wurtzite gallium nitride, F at an interstitial site, spin state with total moment 0 μB for defect charge +1 and 1 μB for defect charge 0 | DFT-HSE06 (remark: one charge is never the lowest (negative U); from an extrapolated curve; such values missed their lab check) | Franck–Condon relaxation energy in charge state +1 after a vertical transition from charge state 0: 1.71 eV | Franck–Condon relaxation energy in charge state 0 after a vertical transition from charge state +1: 3.62 eV
gaseous Ru(cyclo[CH2CHCHCHCHCH])(PhEt), PhEt: ethylbenzene | ωB97M-V//ωB97X-D3(BJ) | multiplicity of the most stable spin state: 2
a-InZnO (In:Zn = 1:3), O atom (bonded to 1 In and 3 Zn; 2.94 Å from the defect) at an O vacancy (charge 0; the missing O was bonded to 1 In and 3 Zn; nearest metals Zn at 1.8 Å, Zn at 1.8 Å, Zn at 1.8 Å, In at 2.2 Å and Zn at 3.1 Å) | DFT-r2SCAN (remark: not checked against measurements; a learned potential made the glass; includes a lasting rearrangement of the glass; with the core hole its sign may differ) | O 1s binding energy shift without final-state effects, relative to the O average in the defect-free film: 0.19 eV | O 1s binding energy shift in the initial-state approximation, relative to the same atom without the defect: -0.03 eV
a-InGaZnO$_{4}$ (cooling rate 270 K/ps), O atom (bonded to 2 In and 1 Zn at 1.93 to 2.08 Å), pristine structure from quench run 6 | r2SCAN with semicore states (remark: such values missed their lab check; a learned potential made the glass) | oxygen-17 quadrupolar coupling C_Q: 4.89 MHz
F atom transfer from adsorbed SiClF$_{3}$ to the Si-terminated Mo$_{3}$Si(110) surface, leaving SiClF$_{2}$* | r2SCAN+rVV10//rev-vdW-DF2 (remark: the same calculation in rev-vdW-DF2 missed its lab check) | activation energy (E$_{a}$) relative to the adsorbed reactant state: 0.77 eV | TS energy vs. gas-phase reactant: 0.43 eV
the gas-phase reaction AlCl3 + H2O → AlCl2(OH) + HCl | transition-state theory on ωB97M-V (remark: not checked against measurements; the saddle lies below the separated products; the reactants first form a complex; the barrier from the reactants' complex may be much higher) | log10 of the rate per molecule in s⁻¹ at a co-reactant partial pressure of 100 Pa and 200 °C: 5.1 | log10 of the rate per molecule in s⁻¹ at a co-reactant partial pressure of 100 Pa and 300 °C: 4.8 | log10 of the rate per molecule in s⁻¹ at a co-reactant partial pressure of 100 Pa and 400 °C: 4.6
amorphous In-Ga-Zn-O (In:Ga:Zn = 5:1:3), H atom (of a hydroxyl; nearest O at 0.992 and 1.65 Å; its O has In at 2.13 Å (which has 6 O), In at 2.15 Å (4 O), In at 2.31 Å (5 O)) at interstitial H (charge -1; as a hydroxyl; nearest metals Ga at 2.4 Å, In at 2.4 Å, In at 2.7 Å, Ga at 2.9 Å and In at 2.9 Å) | HSE06 on r2SCAN geometries (remark: such values missed their lab check, which had only other elements; a learned potential made the glass; the structure isn't a minimum in HSE06; metals trap two of the electrons, and in HSE06 such forms are almost never as stable as charge +1; includes a lasting rearrangement of the glass) | ²H quadrupolar coupling constant (C_Q): 0.209 MHz | EFG asymmetry parameter η: 0.10
B diffusion toward the bulk at the Si-terminated CoSi$_{2}$(111) surface, B at 2.0 at./nm², from its strongest binding site on the surface to its strongest within 2.58 Å below it | RPBE on rescaled rev-vdW-DF2 geometries (remark: not checked against measurements; the thin clean slab is slightly more stable with its upper planes slid) | overall classical barrier height (ZPE excluded): 1.36 eV
Be and Hf co-doped wurtzite AlN (16.7% and 16.7% of cation sites, respectively), no applied stress, one quasirandom Al$_{32}$Be$_{8}$Hf$_{8}$N$_{48}$ supercell, single-domain homogeneous reversal by way of the h-BN-type structure | DFT-PBEsol (remark: the same calculation in r2SCAN+rVV10 missed its lab check; real films switch at far lower fields) | homogeneous-switching coercive field from the path's steepest slope, forward: 15.5 MV/cm | intrinsic coercive field from the maximum slope of the switching path, backward: 15.0 MV/cm
an O vacancy in amorphous In-Ga oxide (In:Ga = 1:1), mean over sites | HSE06 (relaxed in HSE06) (remark: a learned potential made the glass; probably too shallow; leaves out levels buried in the valence band, so may be too shallow; some of its traps are shallow in r2SCAN, and may ionise in a larger cell) | occupied KS defect level relative to the CBM, charge state 0: -1.53 eV
Ru(0001) surface with a 1/4 ML p(2×2) oxygen adlayer in hcp hollow sites, In atom (in CH3In; bonded to C, and to 3 Ru of the surface) of reacted InMe3 (split into CH3In (on Ru) and 2 × CH3 (on Ru)), adsorption density 0.99 nm⁻² | RPBE ΔSCF on r2SCAN+rVV10 geometries (remark: its lab check passed, but had no case like this; its calibration, in a metal, may not carry over; other products may be lower) | In 3d5/2 BE (vs. E$_{F}$, one-point calibration to experiment): 444.02 eV
Pca2₁ Hf$_{0.5}$Zr$_{0.5}$O$_{2}$ with 6.25% Y on cation sites and 3.12% F on anion sites, 0 GPa, one Hf$_{15}$Zr$_{15}$Y$_{2}$O$_{62}$F$_{2}$ quasirandom supercell, spatially uniform +P to −P switching, cross-plane oxygen motion through Pbcm | DFT-r2SCAN (remark: the same calculation in r2SCAN+rVV10 missed its lab check; real films switch at far lower fields) | homogeneous-switching coercive field from the path's steepest slope, forward: 15.9 MV/cm | intrinsic coercive field from the maximum slope of the switching path, backward: 15.9 MV/cm
decomposition of adsorbed CHNH$_{2}$ to adsorbed CHNH and adsorbed H on the silicon-terminated (10-11) face of hexagonal MoSi$_{2}$ | harmonic transition-state theory on optB88-vdW//rev-vdW-DF2 (remark: the same calculation in rev-vdW-DF2 missed its lab check on barriers) | base-10 logarithm of the forward reaction rate constant in s⁻¹ at 200 °C: 4.4 | base-10 logarithm of the forward reaction rate constant in s⁻¹ at 300 °C: 5.9 | base-10 logarithm of the forward reaction rate constant in s⁻¹ at 400 °C: 7.0 | lg(k$_{rev}$/s⁻¹) at 300 °C, site-normalised, unit coverages: -1.2
bare Cu(111), reaction MeSH → SMe* + H* (by S-H scission; MeSH = methanethiol), 0.88 nm² cell | rev-vdW-DF2//r2SCAN+rVV10 (remark: r2SCAN+rVV10 missed its lab check on barriers) | activation barrier relative to the adsorbed state: 0.47 eV | apparent activation energy relative to the separated reactants: -0.21 eV
r-TiO$_{2}$ (rutile phase), (111) film strained 25% of the way to the lattice of SnO2, space group C2, the ideal rutile cell's axes a ≤ b | PBEsol on r2SCAN+rVV10 geometries (remark: this method missed its lab check; its symmetry isn't settled) | ε$_{∞}$,aa: 7.22 | optical dielectric constant along the b axis: 7.22 | electronic (ion-clamped) permittivity along c: 8.81
monoclinic (P21/c) ZrO2 with Y on 6.25% of the cation sites and compensating vacancies on 1.56% of the O sites, stress-free, one quasi-random Zr30Y2O63 cell | r2SCAN+rVV10 (remark: not checked against measurements) | energy above the polar orthorhombic phase (Pca2_1): -25.3 meV per formula unit
SH⁺ + B + 2e⁻ fragmentation channel of gas-phase B(SH) under electron ionization | B2GP-PLYP-D3(BJ)//ωB97X-D3(BJ) (remark: not checked against measurements) | thermochemical onset at 0 K: 14.28 eV
second transition state in the aqueous oxidation of the Si-H bond of Si(GeH3)F2-H (a cluster model of SiGe) by H2O2, 3 further explicit waters, etchant at 1 mol/L, multistep oxidation; at this point: H-O forms, Si-H breaks, O-O breaks and H transfer | B3LYP-D4/C-PCM | length of the Si–H bond to the leaving group: 1.587 angstrom | magnitude of the imaginary vibrational frequency: 662 1/cm
freestanding HfO$_{2}$ membrane with (101) faces and 3 cation layers, derived from the tetragonal P42/nmc polymorph, orientation given for a 3.6 × 3.6 × 5.2 Å bulk cell, each surface carrying 4 adsorbed H$_{2}$O per 45 Å² | r2SCAN+rVV10 (remark: not checked against measurements; it may have no barrier to the lower form; sensitive to the arrangement of H; only metastable; the k-mesh can miss a band edge) | electron affinity (EA) based on the bulk conduction band edge, averaged over the top and bottom surfaces: 0.57 eV
substitutional As at a site 0.7 Å below the Mo(111) surface | rev-vdW-DF2 | z(As) − z(top atoms of clean surface): -0.49 angstrom | off-site displacement of As: 0.23 angstrom | shortest d(As–Mo): 2.68 angstrom | As Bader charge: -0.75 e | maximal displacement magnitude among host atoms: 0.08 angstrom
single interstitial Na atom in a-SiO$_{2}$, q = +1, cell-to-cell mean | DD-PBE0 on r2SCAN geometries (remark: the same calculation in r2SCAN missed its lab check; a learned potential made the glass) | migration barrier over 10 Å from the lowest-energy site: 0.45 eV
beta-gallium oxide, B substituting for Ga, 4i lattice site, nearest-neighbour shell of 4 O atoms, mean separation 1.85 Å | DD-RSH-CAM (remark: the carriers may be the host's own; a charge may not be stable) | most positive stable charge: 2 e
cobalt (Co) (Fm-3m, #225), ferromagnetic phase | RPBE | net magnetic moment μ: 1.71 Bohr magnetons per atom [experimental value: saturation moment per atom 1.7 μB (fcc, approximate value)]
Ca and Zr co-doped wurtzite AlN (8.33% and 8.33% of cation sites, respectively), (0001) film, equibiaxial strain -2%, one SQS realization (Al$_{40}$Ca$_{4}$Zr$_{4}$N$_{48}$), single polarization domain | DFT-r2SCAN (remark: not checked against measurements) | piezoelectric stress constant e33: 1.23 C/m² | piezoelectric stress constant e31: -0.72 C/m² | piezoelectric stress constant e15: -0.51 C/m² | effective piezoelectric stress coefficient e$_{31}$,f of a clamped film: -1.16 C/m²